Calculated properties

Compound & Space group & Case & Method & Result \\
\hline
Al$_{2}$W & Immm & - & r2SCAN meta-GGA & formation energy -0.05 eV/atom \\
spinel Fe$_{2}$MnO$_{4}$ & - & start: HSE06 & spin-polarised G₀W₀@HSE06 (with PBEsol+U's spin-orbit coupling added) & band gap by G0W0 from HSE06 with spin-orbit coupling 2.36 eV; splitting of the conduction edge between the spins by G0W0 from HSE06 with spin-orbit coupling 2.07 eV; margin from the conduction edge up to the lowest empty d level by G0W0 from HSE06 with spin-orbit coupling 0.00 eV \\